DFT results

C54 TiSi2 [Fddd], +1.5% uniaxial strain along [010], other dimensions held by DFT-PBEsol -> mean nearest-neighbour (NN) spacing 2.526 Å, shortest center-to-vertex distance in the Si coordination polyhedron 2.519 Å, longest Si bond length in the first coordination shell 2.792 Å
LuBO3 [R-3c], on the lattice of ScBO3 by DFT-PBEsol -> mean nearest-neighbour (NN) spacing 1.513 Å, ⟨d_NN⟩ (Lu site, 6-fold coordination) 2.133 Å
Sc3InC [Pm-3m], on the lattice of Ti3InC by DFT-PBEsol -> mean nearest-neighbour (NN) spacing 2.274 Å, ⟨d_NN⟩ (Sc site, 2-fold coordination) 2.100 Å
GaAlN2 [P3m1], +3% biaxial strain in the (0001) plane, other dimensions held by DFT-PBEsol -> mean nearest-neighbour (NN) spacing 1.942 Å, shortest center-to-vertex distance in the Ga coordination polyhedron 1.976 Å, longest Ga bond length in the first coordination shell 1.984 Å
LuAsO4 [I41/amd], on the lattice of LuVO4 by DFT-PBEsol -> mean nearest-neighbour (NN) spacing 1.800 Å, ⟨d_NN⟩ (As site, 4-fold coordination) 1.708 Å
ferroelectric NaNO2, +2.25% shear strain between [010] and [100] by DFT-r2SCAN -> mean nearest-neighbour (NN) spacing 1.554 Å, longest Na bond length in the first coordination shell 2.548 Å
ZnCO3 [R-3c], on the lattice of CdCO3 by DFT-PBEsol -> mean nearest-neighbour (NN) spacing 1.505 Å, ⟨d_NN⟩ (Zn site, 6-fold coordination) 2.289 Å
TiPd2Al [Fm-3m], on the lattice of ZrPd2Al by DFT-PBEsol -> mean nearest-neighbour (NN) spacing 2.765 Å, ⟨d_NN⟩ (Ti site, 8-fold coordination) 2.765 Å